Task: estimate the r2SCAN result for MoPtAl2 [P4/mmm].
Answer: D(E) averaged from about 0.2 eV below to about 0.2 eV above E$_F$ 0.698 states/eV per atom, average v$_F$ 3.068 10⁵ m/s, free-carrier plasma energy averaged over all directions 4.385 eV, free-carrier plasma energy in the ab plane 4.757 eV, intraband plasma frequency ω$_p$ (E ∥ c) 3.524 eV and orientationally averaged ρλ figure of merit 13.55 10⁻¹⁶ Ω m²